Q: What does PBEsol give for YNbO4 [P2/c]?
A: The ΔH_f is -3.2 eV/atom.

Task: estimate the HSE06 result for Tl2AgAsS4 [C2/c].
Answer: computed band-gap energy 2.4 eV

Q: What does PBE give for AlO4RbSi [P63]?
A: The volume per atom is 16 Å³/atom.

Task: estimate the HSE06 result for ordered Cs0.25Li0.75F [P4/nmm].
Answer: computed band-gap energy 7.9 eV

Q: What does HSE06 give for BiLiSr [Pnma]?
A: The computed min. direct gap is 1.07 eV.

Q: What does HSE06 give for BrIrTe [C2/m]?
A: The computed band-gap energy is 1.5 eV.

Q: What does the learned potential PET-MAD, at its own relaxed structure and not DFT's give for BaCu3 [R-3]?
A: The mean atomic volume of the MLFF-optimized structure is 22.93 Å³/atom, the E_f (MLIP energies, MLIP-relaxed geometries) is 0.065 eV/atom and the MLIP energy above competing phases (MLIP-relaxed structures) is 103 meV per atom.

Q: What does r2SCAN give for NpNiB4 [Cmmm] (remark: the magnetic order is undecided)?
A: The net spin moment is 0.0 μ_B/atom.

Q: What does r2SCAN give for AgCl3Ni [R3c]?
A: The ΔH_f is -0.8 eV/atom.

Task: estimate the r2SCAN result for Cu2Ga2S5Zn [C222].
Answer: computed band-gap energy 1.3 eV

Task: estimate the PBE+U result for lithium chromium oxide (LiCrO2) [Fd-3m].
Answer: ΔH_f -2.4 eV/atom

Task: estimate the r2SCAN result for HfIr [Cmcm].
Answer: net spin moment 0.0 μ_B/atom